compound & symmetry & case & method & remark & result \\
\hline
alpha-quartz SiO2 & P3221 & C on O's site next to Ge on Si's site, charge -1, spin 1/2, about C1 symmetry, nucleus: O with 1 Si at 1.59 Å and 1 Ge at 1.78 Å, 3.01 Å from the atom with the most spin & r²SCAN on HSE06 geometries & in a test radical the isotropic part was over 25% off the all-electron value & isotropic ¹⁷O hyperfine coupling a -16.7 MHz; axial ¹⁷O hyperfine coupling b (A∥ = a + 2b) -3.52 MHz \\
m-HfO2 & - & point defect Fe_Hf, charge -1, spin 5/2, about C1 symmetry, nucleus: O with 1 Fe at 1.97 Å and 2 Hf at 2.05 to 2.11 Å, 1.97 Å from the atom with the most spin & hybrid DFT (HSE06) & - & isotropic ¹⁷O hyperfine coupling a -13.5 MHz; axial ¹⁷O hyperfine coupling b (A∥ = a + 2b) -2.46 MHz; quadrupole coupling eQVzz/h of ¹⁷O -2.18 MHz; field-gradient asymmetry η 0.35; net spin on the atom (in its Voronoi cell) 0.138 electrons; net s spin on the atom (in its PAW sphere) 0.008 electrons \\